Computed values

compound & space group & theory & B$_{0}$ [GPa] \\
\hline
Sr2AuSi & P21/m & r²SCAN & 42 \\
ZrV$_{4}$W & F-43m & r²SCAN & 192 \\
ScSe & P63/mmc & r²SCAN & 89 \\
C10H6Cl6HgN2 & P-4b2 & r2SCAN+rVV10 & 14 \\
LiCa$_{3}$SbO$_{6}$ & R-3c & r²SCAN & 99 \\
C$_{10}$H$_{8}$N$_{4}$O$_{2}$ & P-1 & r2SCAN+rVV10 & 13 \\
Hf$_{2}$NbSi$_{2}$ & P4/mbm & r²SCAN & 168 \\
MgZn$_{2}$O$_{3}$ & Cc & r²SCAN & 141 \\
ordered BaMgSn$_{0.5}$Si$_{0.5}$ & P4mm & r²SCAN & 34 \\
YAu$_{4}$Si$_{2}$ & Cmmm & r²SCAN & 124 \\
Sr$_{2}$GdRuO$_{6}$ & P2$_{1}$/c & r²SCAN & 146 \\
Y$_{6}$Sn$_{2}$BiTe$_{3}$ & C2/m & r2SCAN+rVV10 & 60 \\
CaTi$_{2}$O$_{2}$(PO$_{4}$)$_{2}$ & Fdd2 & r²SCAN & 121 \\
Ti$_{2}$V$_{2}$O$_{7}$ & P1 & r2SCAN+U & 123 \\
K$_{2}$U$_{2}$O$_{7}$ & P2$_{1}$/c & r²SCAN & 65 \\
PdO$_{2}$ & R-3m & r2SCAN+rVV10 & 85 \\
RuIrF$_{6}$ & P312 & r²SCAN & 114 \\
Ta$_{4}$SnC$_{2}$As & P-6m2 & r²SCAN & 204 \\
Ca2AgSn & P4/mmm & r²SCAN & 43 \\
YScRuIn & P4mm & r²SCAN & 91 \\
YTi$_{4}$Co$_{5}$ & P4/mmm & r²SCAN & 138 \\
NiRuRh$_{2}$ & P4/mmm & r²SCAN & 268 \\
Mo$_{2}$(PO$_{4}$)(P$_{2}$O$_{7}$) & C2 & r2SCAN+U & 80 \\
Sc$_{3}$PdAu$_{2}$In$_{3}$ & P-62m & r²SCAN & 105 \\